When adsorbed SiH₂Br on Si-terminated TaSi₂(101̄2) is calculated with rev-vdW-DF2 (remark: this method missed its lab check), the formation energy relative to SiH₄(g), HBr(g) and H₂(g) is -1.82 eV.
We ran r2SCAN+rVV10 on a free-standing (111) film of 6 cation layers cut from monoclinic (P21/c) ZrO2 (bare) (remark: not checked against measurements; the k-mesh can miss a band edge) and found that its ionization energy averaged over both surfaces is 7.12 eV, its χ (mean of both faces) is 2.96 eV and its calculated band gap (counting any surface states) is 4.2 eV.
We ran DFT-r2SCAN on B migration by the vacancy mechanism in zinc-blende GaAs [F-43m] (path: the lowest for long-range travel, on Ga's site, paired with a vacancy of Ga, charge -3) (remark: this method missed its lab check) and found that its ΔP_min, lowest principal value of the transition-state elastic dipole tensor less the orientational average of the ground-state one (P > 0 for expansion) is 2.1 eV, its intermediate principal value of the saddle-point elastic dipole tensor relative to the orientation-averaged ground state (positive = expansive) is 4.1 eV and its largest principal value of the saddle-point elastic dipole tensor relative to the orientationally averaged ground-state dipole tensor (positive for lattice expansion) is 11.1 eV.
We ran HSE06 at r2SCAN's lattice on the oxygen-hydrogen pair (Oᵢ–Hᵢ) in monoclinic hafnia (charge +1, at a 3-fold site of O, C1 symmetry, local vibrational mode: the 2nd highest of 4, a bend or wag of H across its bond to O) and found that its harmonic vibrational frequency is 946 1/cm.
When P on Si's site next to S on O's site in alpha-quartz SiO2 [P3221] (charge -1, C1 symmetry, local vibrational mode: the highest of 2 found about its light atoms, mostly of atoms other than the defect's P, in a phonon gap) is calculated with RPBE at r2SCAN's lattice (remark: its lab check passed, but had no case like this; further local modes may be missing), the harmonic vibrational frequency is 922 1/cm.
We ran ωB97M-V//r2SCAN+rVV10 on the reaction Mg* + 2 Cl* + 2 THF(g) → Mg vacancy + MgCl2(THF)2(g) at a top Mg atom (originally bonded to 5 Cl) on (101̄4) surface of MgCl₂ (1.56 nm² surface cell) (remark: not checked against measurements) and found that its overall reaction energy per removed atom is 0.92 eV.
We ran harmonic transition-state theory on rev-vdW-DF2 on HBr* → Br* + H* on Al-terminated Al₃Ta(110) (remark: this method missed its lab check on barriers; a lower minimum than the products' lies just after the saddle) and found that its log10 of the reverse rate constant in s⁻¹ at 300 °C, per site at unit coverages is 1.5.
We ran HSE06//r2SCAN+rVV10 on the reaction HCl(g) → HCl(surface, split or whole) on Si(110):H with one H on every top-layer Si atom, after uptake of 4.8 HCl per nm² (1.25 nm² surface cell) (remark: r2SCAN+rVV10 missed its lab check on metals; a rebuilt layer, which a real surface needn't reach) and found that its coverage-averaged reaction energy, 0 → this coverage is -0.49 eV and its average ΔE of reaction over the coverage range from 3.2 per nm² to the present coverage is -0.64 eV.